Within mBEEF, monoclinic SnTi₂Ca₂O₈ (C2/m, monoclinic) (remark: doubtful) is found to have a harmonic average of the effective mass of holes over crystal directions of 2.671 m₀.
Within HSE, rhombohedral Ga₃N₂P (R32, rhombohedral) (remark: doubtful) is found to have a harmonic average of the effective mass of holes over crystal directions of 1.925 m₀.
monoclinic NbLu₂LiO₆ (P2₁/c, monoclinic) (biaxially strained by +0.8% in the (010) plane) was studied in HSE (remark: doubtful), where its harmonic average of the effective mass of holes over crystal directions equals 2.246 m₀.
trigonal Pt₂SnS₃Se₃ (P3m1, trigonal) ((0001) in-plane biaxial strain of -2.4%, no out-of-plane cell relaxation) was studied in r2SCAN+D3(BJ)-ATM, where its harmonic average of the effective mass of holes over crystal directions equals 0.826 m₀, its strain energy E_s equals 17.51 meV per atom and its ⟨σ_∥⟩ (tension positive) equals -5.679 GPa.
trigonal ZnPb₂O₃ (P3̄m1, trigonal) was studied in LMBJ, where its harmonic average of the effective mass of holes over crystal directions equals 0.442 m₀.
Zn2SSe (Cm) was studied in GGA-PBEsol, where its harmonic average of the effective mass of holes over crystal directions equals 0.370 m₀.
trigonal strontium metatantalate (P3̄1m, trigonal) (biaxially strained by -1.2% in the (101̄0) plane) was studied in HSE (remark: doubtful), where its harmonic average of the effective mass of holes over crystal directions equals 1.228 m₀.
hexagonal silica (P6₃22, hexagonal) (uniaxial [11̄00] strain of -3%, laterally clamped) was studied in GGA-PBEsol (remark: doubtful), where its harmonic average of the effective mass of holes over crystal directions equals 1.963 m₀.